Computed values

Formula; Symmetry; Theory; Remark; Total magnetic moment per atom [μ_B/atom]
MgGa2GeO6; P-1; DFT (r2SCAN); -; 0.00
BiCs4B3N6; Im-3m; DFT (r2SCAN); the magnetic order is undecided; 0.14
InGeTe; R-3m; optB86b-vdW; -; 0.00
TlV4LiC42S8; P3; DFT (PBEsol); the magnetic order is undecided; 0.04